{"formula": "GaAlAsSb", "sg": "Cm", "case": "(010) surface, 8.0 Å film", "xc": "LDA", "work function [eV]": 4.8}
{"formula": "GaAl2BP4", "sg": "P3m1", "case": "(11-20) surface plane, 3.7 Å thick film", "xc": "PBEsol", "electron affinity [eV]": 4.0}
{"formula": "V4GaGeC2", "sg": "P-6m2", "case": "(11-20) surface, 7.3 Å film", "xc": "HSE12", "work function [eV]": 3.9}
{"formula": "PdAu2Al6", "sg": "Immm", "xc": "HSE06", "remark": "doubtful: it includes the strain energy of another functional's geometry", "energy of formation [eV per atom]": -0.5}
{"formula": "InGa7P5As3", "sg": "Cm", "xc": "PET-OMAD-S (machine-learned potential)", "energy of formation [eV per atom]": -0.3}
{"formula": "CaRhSiN", "sg": "P4/nmm", "case": "neutral missing Si atom, periodic cell with 32 atoms", "xc": "HISS", "density of states within about 0.4 eV of the Fermi level [states/eV per atom]": 0.080}
{"formula": "HgZnSe2", "sg": "P-4m2", "case": "Al substituting for Zn, 1 in 8", "xc": "r2SCAN", "lattice constant a [Å]": 4.165, "lattice constant c [Å]": 6.052, "mean distance from the doped site to its 4 nearest neighbours [Å]": 2.430, "change in volume per atom [%]": 1.297}
{"formula": "CaCo2SiP", "sg": "I4mm", "case": "Rh substituting for Co, site fraction 1/10", "xc": "r2SCAN+rVV10", "substitution energy [eV]": -0.7}